First-principles data

Q: What does r²SCAN on r²SCAN+rVV10 geometries give for a surface Al atom (bonded to 3 O, and to C of the adsorbate; 0.5 Å above the adsorbate-free surface's top heavy atom; one of 2 alike) beside reacted GaMe3 (split into CH3Ga (on O) and 2 × CH3 (on Al)) on Al2O3(0001) (α phase, clean surface) (coverage = 0.73/nm2) (remark: other products may be lower)?
A: The Bader charge of Al (ground state) is 2.43 e and the Bader charge of Al (with the core hole, counting its charge) is 2.79 e.